* anatase TiO2(001) hydroxylated to 4.7 terminal OH groups/nm², surface Ti atom (bonded to 5 O, and to I of the adsorbate; 1.6 Å below the adsorbate-free surface's top heavy atom; one of 3 alike) beside intact adsorbed HfI4, surface coverage 0.78 nm⁻²: PBEsol ΔSCF on r²SCAN+rVV10 geometries (remark: its lab check passed, but had no case like this; the real surface's full reconstruction is left out; less sure, as electrons probably drifted into a level that the hole pulls down; less sure for a transition metal in a compound) Ti 2p3/2 BE shift from the substrate signal -0.38 eV
* pristine C54 TiSi2(001), surface Ti atom (bonded to 6 Si, and to O, Cl and Mo of the adsorbate; 0.1 Å above the adsorbate-free surface's top heavy atom) beside reacted MoOCl4 (split into Cl2Mo (on Si and Ti), O (on Si and Ti) and 2 × Cl (on Ti)), surface coverage 0.64 nm⁻²: PBEsol ΔSCF on r²SCAN+rVV10 geometries (remark: its lab check passed, but had no case like this; the thin slab distorts; the surface is metastable, as it has a lower form; other products may be lower) Ti 2p3/2 BE shift from the substrate signal 0.72 eV